First-principles data

protonolysis reaction Co(CH2CHCH2)(CO)3 + CH3CH(CH3)OH → Co(CH3CH(CH3)O)(CO)3 + CH3CHCH2 in the gas phase / PW6B95-D3(BJ)//ωB97X-D3(BJ) (remark: the same calculation in ωB97M-V missed its lab check on activation energies) / enthalpy of activation at 298 K (singlet pathway, from separated reactants): 97.5 kJ mol⁻¹
the gas-phase protolysis MoO2Cl2 + CH3CH2OH → MoO2(CH3CH2O)Cl + HCl / PW6B95-D3(BJ)//ωB97X-D3(BJ) (remark: the same calculation in ωB97M-V missed its lab check on activation energies) / enthalpy of activation at 298 K (singlet pathway, from separated reactants): 25.7 kJ mol⁻¹
metathesis reaction GeCl4 + In(CH3)3 → GeCl3CH3 + In(CH3)2Cl in the gas phase / PW6B95-D3(BJ)//ωB97X-D3(BJ) (remark: not checked against measurements) / enthalpy of activation at 298 K (singlet pathway, from separated reactants): 59.6 kJ mol⁻¹
reaction of Mo(OH)2Cl3 with H2O to form Mo(OH)3Cl2 and HCl in the gas phase / r²SCAN-D4//ωB97X-D3(BJ) (remark: the same calculation in ωB97M-V missed its lab check on activation energies; the saddle lies below the separated products) / ΔH‡(298 K) relative to separated reactants on the doublet surface: -4.4 kJ mol⁻¹
gas-phase silylation MgCp2 + SiH4 → Mg(SiH3)Cp + CpH / r²SCAN-D4//ωB97X-D3(BJ) (remark: not checked against measurements) / enthalpy of activation at 298 K (singlet pathway, from separated reactants): 134.3 kJ mol⁻¹
the gas-phase oxidative addition MoI4 + CH4 → MoH(CH3)I4 / PBE0-D3(BJ)//ωB97X-D3(BJ) (remark: the same calculation in ωB97M-V missed its lab check on activation energies) / enthalpy of activation at 298 K (singlet pathway, from separated reactants): 196.3 kJ mol⁻¹
gas-phase protolysis Hf(N(CH3)2)3Cp + N2H4 → Hf(N(CH3)2)2(NH2NH)Cp + HN(CH3)2 / PBE0-D3(BJ)//ωB97X-D3(BJ) (remark: the same calculation in ωB97M-V missed its lab check on activation energies) / enthalpy of activation at 298 K (singlet pathway, from separated reactants): 12.0 kJ mol⁻¹
metathesis reaction SnH3Cl + SiH4 → SnH4 + SiH3Cl in the gas phase / PW6B95-D3(BJ)//ωB97X-D3(BJ) (remark: not checked against measurements) / enthalpy of activation at 298 K (singlet pathway, from separated reactants): 145.6 kJ mol⁻¹
metathesis reaction PtH(CH3)(CO)2 + BH3 → PtH2(CO)2 + BH2CH3 in the gas phase / ωB97M-V//ωB97X-D3(BJ) (remark: not checked against measurements) / enthalpy of activation at 298 K (singlet pathway, from separated reactants): -0.6 kJ mol⁻¹
the gas-phase protolysis SnCl4 + CH3CH2OH → Sn(CH3CH2O)Cl3 + HCl / ωB97M-V//ωB97X-D3(BJ) (remark: this method missed its lab check on activation energies; the saddle lies below the separated products) / enthalpy of activation at 298 K (singlet pathway, from separated reactants): 40.5 kJ mol⁻¹
the gas-phase oxidative addition Ir(hfac)(CO) + H2O → IrH(hfac)(OH)(CO), hfac: hexafluoroacetylacetonate / PW6B95-D3(BJ)//ωB97X-D3(BJ) (remark: the same calculation in ωB97M-V missed its lab check on activation energies) / enthalpy of activation at 298 K (singlet pathway, from separated reactants): -46.0 kJ mol⁻¹
the gas-phase protolysis Ta(CH3)2(NH2)Cl2 + NH3 → Ta(CH3)(NH2)2Cl2 + CH4 / r²SCAN-D4//ωB97X-D3(BJ) (remark: the same calculation in ωB97M-V missed its lab check on activation energies) / enthalpy of activation at 298 K (singlet pathway, from separated reactants): 40.8 kJ mol⁻¹